Simulation summary

| Crystal | Symmetry | Theory | ΔE_f [eV per atom] |
|---|---|---|---|
| RbIrCl6 | R-3 | r2SCAN+rVV10 | -1.06 |